r2SCAN run on baddeleyite-type HfO2, defect pair of N substituting for O and Ta substituting for Hf, charge 0, at a 4-fold site of O, C1 symmetry, atom: the defect's N, with 1 Ta, 3 Hf and 4 O as neighbours finished: single-atom (Einstein) wavenumber (stiffest axis, with all other atoms held) = 716 cm-1, single-atom (Einstein) wavenumber (middle axis, with all other atoms held) = 557 cm-1, single-atom (Einstein) wavenumber (softest axis, with all other atoms held) = 508 cm-1
r2SCAN-D4//ωB97X-D3(BJ) run on appearance of H⁺ from gaseous Ga(O)H under electron impact (co-products: GaO + 2 e⁻) (remark: not checked against measurements) finished: thermochemical threshold energy at 0 K = 16.54 eV
HSE06 ΔSCF on r2SCAN geometries run on amorphous oxide with a metal composition of In:Ga:Zn = 2:1:1, In atom (neighbours O at 2.02, 2.10, 2.12, 2.14 and 2.17 Å; nearest metal Ga at 3.11 Å), pristine structure from quench run 2 (remark: not checked against measurements; a learned potential made the glass) finished: core-level In 3d binding-energy shift (relative to its element's mean in the defect-free film) = -0.23 eV
r2SCAN+rVV10 run on bare cobalt(0001), reaction C6H17N2Si* + H2 → SiMe2(NMe2)2 + H* at a full inhibitor layer of bis(dimethylamino)dimethylsilane (bound by SiMe2(NMe2)2 → SiC6H17N2* + ½ H2; 0.7 per nm²), simulation cell cross-section 1.47 nm² (remark: this method missed its lab check on layers' densities and losses; a higher saddle may lie on the way; includes a rearrangement of the surface) finished: activation barrier (from the adsorbed state) = 0.52 eV
HSE06 run on wurtzite GaN with Mg on 8.33% of the cation sites and Nb on 4.17% of the cation sites, stress-free, one quasi-random Ga42Mg4Nb2N48 cell (remark: not checked against measurements) finished: static permittivity perpendicular to c (at fixed strain) = 9.72, static permittivity along c (at fixed strain) = 10.95
r2SCAN+rVV10 run on bare 2×1-reconstructed diamond(100), dimers symmetric, following hydrogen adsorption to 11.9 × 10¹⁴ cm⁻², 1.01 nm^2 surface supercell (remark: r2SCAN+rVV10's magnetism here may be an artefact) finished: number of broken back bonds in the cell = 0.0
optB86b-vdW run on stack of α-In2Se3-type Ga2Se3 (fourfold side down), α-In2Se3-type Ga2Se3 (fourfold side down) and α-In2Se3-type Ga2Se3 (fourfold side up) (bottom to top) in AbBcA BaAcB AcBbA stacking, anion positions in capital letters, lowest atomic plane first (remark: not checked against measurements; rough, as the gap is nearly or fully closed) finished: spacing between the facing atomic planes of layers 1 and 2 (from the bottom) = 3.160 Å, spacing between the facing atomic planes of layers 2 and 3 (from the bottom) = 3.034 Å
r2SCAN run on missing O atom near the interface of a HfO2 film on GaN(0001), a-HfO2/GaN(0001) Ga-face, interface 1, 2.5 Å into the a-HfO2, site bonded to 3 Hf, EF = E_VBM(GaN), O2 molecule reference (remark: one site in one model; not checked against measurements) finished: formation energy (charge +1) = 2.57 eV
r2SCAN run on ZnO, defect pair of In substituting for Zn and Sn substituting for Zn, charge +1, atom: O with 2 Zn at 1.97 to 1.99 Å, 1 In at 2.12 Å and 1 Sn at 2.20 Å, 2.1 Å from the defect finished: Bader charge of O (ground state) = -1.27 e, change in the Bader charge of O (from the perfect crystal) = 0.00 e
HSE06 ΔSCF on r2SCAN geometries run on HfZrO4 (Pc), Al on Zr's site next to interstitial H, polar orthorhombic phase, Hf and Zr in alternate (001) planes, charge -2, atom: Al with 6 O at 1.91 to 2.07 Å, part of the defect (remark: such values missed their lab check, which had only other elements) finished: core-level Al 2p binding-energy shift (relative to Al on Hf's site at charge -1) = -0.10 eV
ωB97M-V/C-PCM//B3LYP-D4 run on H3PO4 attack on a Si(GeH3)(OH)2-GeH3 cluster representing SiGe with Si–Ge bond rupture in aqueous medium, associative pathway, 3 additional explicit waters, etchant concentration 1 mol/L (remark: this method missed its lab check) finished: Gibbs energy of the reactant complex relative to the separated reactants (25 °C) = 11.9 kJ/mol, Gibbs energy of the first transition state relative to the separated reactants (Si-O forms, 25 °C) = 73.6 kJ/mol, Gibbs energy of the first intermediate relative to the separated reactants (adduct, 25 °C) = 65.8 kJ/mol, Gibbs energy of the second transition state relative to the separated reactants (Si-Ge breaks, 25 °C) = 76.4 kJ/mol, Gibbs energy of the second intermediate relative to the separated reactants (with the bond broken and a new group on the center, 25 °C) = 69.0 kJ/mol, Gibbs energy of the product complex relative to the separated reactants (25 °C) = -79.3 kJ/mol
HSE06 (partly with r2SCAN force constants) + T-matrix and Boltzmann transport run on Ge, substitutional S atom, neutral charge state, defect density 1×10²⁰ cm⁻³ (remark: the same calculation in r2SCAN missed its lab check; rough, as its electronic state depends on the k-points; the force constants are rough) finished: lattice thermal conductivity at 300 K (free paths limited by boundaries to 20 nm) = 6.88 W/(m K), lattice thermal conductivity at 300 K (free paths limited by boundaries to 100 nm) = 12.6 W/(m K), lattice thermal conductivity at 300 K (free paths limited by boundaries to 1000 nm) = 19.3 W/(m K)
PBEsol run on Ta substituting for Al at the Σ3 (112)[1-10] symmetric tilt grain boundary in CsCl-type RuAl, one solute atom per 0.87 nm² (remark: not checked against measurements) finished: segregation energy from a substitutional site in bulk RuAl (negative if bound) (most stable site) = -0.20 eV
RPBE run on Sb cluster with 4 atoms on W(110), lowest-energy structure found, unreacted with the surface (remark: the same calculation in r2SCAN+rVV10 missed its lab check; a much lower form may have been missed; a larger cell may hold a lower, longer shape) finished: binding energy per atom against isolated adatoms (positive if bound) = -0.19 eV, energy to detach one atom as an isolated adatom = -0.27 eV, binding energy per atom against free atoms (positive if bound) = 3.98 eV, energy to split into adsorbed clusters of 2 and 2 atoms = -0.32 eV
LDA run on PtS2/PtS2 bilayer in AbC CbA registry with the top layer rotated in plane by 180°, out-of-plane pressure of 1 GPa, stacking labeled bottom to top, anions in uppercase (remark: not checked against measurements) finished: energy (enthalpy) relative to AbC AcB stacking = 176.53 meV per unit cell, interlayer spacing between the facing atomic planes = 3.452 Å
PBEsol run on cation-codoped polar orthorhombic Hf0.5Zr0.5O2 containing Lu (12.5% of cation sites) and Nb (12.5% of cation sites), 0 GPa, Hf12Zr12Lu4Nb4O64 quasirandom supercell, single configuration, single domain, 1-axis on the long axis, 3-axis on the polarization vector as defined from cubic fluorite (remark: not checked against measurements) finished: piezoelectric constant d33 = -2.2 pm/V, piezoelectric constant d31 = -4.0 pm/V, piezoelectric constant d32 = -2.4 pm/V, piezoelectric constant d15 = -3.7 pm/V, piezoelectric constant d24 = 9.7 pm/V, piezoelectric constant d33,f of a clamped film (along c) = -4.22 pm/V
scalar-relativistic PBE0 run on an isolated pair of neutral Cr and Hg atoms, lowest electronic state found, relative to the separate atoms (remark: not checked against measurements) finished: interaction energy (1.3 Å apart) = 51.39 eV, interaction energy (1.4 Å apart) = 34.84 eV, interaction energy (1.5 Å apart) = 23.88 eV, interaction energy (1.6 Å apart) = 16.30 eV, interaction energy (1.8 Å apart) = 7.266 eV, interaction energy (2 Å apart) = 3.046 eV
HSE06 on r2SCAN geometries run on ZnS (#186), prismatic SF lying in the (11-20) plane, fault vector 1/2[1-101], fault spacing 31 Å (remark: not checked against measurements; a shift away from the gap comes only from the repetition) finished: calculated band gap narrowing = 0.054 eV, valence band edge relative to the perfect crystal's = 0.059 eV, conduction band edge relative to the perfect crystal's = 0.005 eV
PBEsol run on RhAl (#221), single Al self-diffusion hop by the vacancy mechanism, migration path of 2.98 Å, initial-to-final site vector (1, 0, 0) in crystal coordinates (remark: not checked against measurements) finished: energy barrier = 2.11 eV
RPBE//r2SCAN+rVV10 run on amorphous Si2N2O with 1.7 NH2, 3.4 OH and 3.4 NH per nm², reaction NH2* + H2O2 → OOH* + NH3 (surface group's replacement), 1.18 nm² cell (remark: not checked against measurements; its edge-sharing tetrahedra may be unusually reactive; one patch of a glass that a learned potential made) finished: reaction energy (from the separated reactants to the separated products) = -0.38 eV, reaction energy (from the separated reactants to the adsorbed products, before desorption) = -0.43 eV, desorption energy of the gaseous product = 0.05 eV
HSE06 (partly with r2SCAN force constants) + T-matrix and Boltzmann transport run on 3C-SiC (F-43m), interstitial Fe, charge +2, no free-carrier scattering (remark: the same calculation in r2SCAN missed its lab check on dopants that give free carriers; the defect's scattering is probably a little low; may not be converged in the phonon mesh) finished: lattice thermal conductivity at 300 K (1e17 defects/cm³) = 540 W/(m K), lattice thermal conductivity at 300 K (1e18 defects/cm³) = 532 W/(m K), lattice thermal conductivity at 300 K (1e19 defects/cm³) = 466 W/(m K), lattice thermal conductivity at 300 K (1e20 defects/cm³) = 267 W/(m K), lattice thermal conductivity at 300 K (1e21 defects/cm³) = 103 W/(m K)
r2SCAN run on w-Al0.75Sc0.25N with Zn at 18.8% of the metal sites and charge-balancing vacancies at 6.25% of the N sites, 0 GPa, Al27Sc12Zn9N45 quasirandom supercell, single configuration, one polar domain (remark: not checked against measurements) finished: piezoelectric constant e33 = 2.08 C/m², piezoelectric constant e31 = -0.51 C/m², piezoelectric constant e15 = -0.20 C/m², piezoelectric constant e31,f of a clamped film = -1.70 C/m²
r2SCAN-D4//PBE0-D3(BJ) run on the gas-phase reaction La(iPrCp)3 + NH3 → La(iPrCp)2(NH2) + iPrCpH (remark: not checked against measurements) finished: reaction enthalpy at 298 K = 123.7 kJ/mol
harmonic transition-state theory on r2SCAN+rVV10//rev-vdW-DF2 run on *AlF3 → *AlF2 + *F over Mo(111) (remark: the same calculation in rev-vdW-DF2 missed its lab check on barriers) finished: log10 of the forward rate constant in s⁻¹ (200 °C) = 2.4, log10 of the forward rate constant in s⁻¹ (300 °C) = 4.2, log10 of the forward rate constant in s⁻¹ (400 °C) = 5.6, log10 of the backward rate constant in s⁻¹ (300 °C, per site at unit coverages) = 9.8, log10 of the reaction probability per collision from the gas (300 °C) = 0.0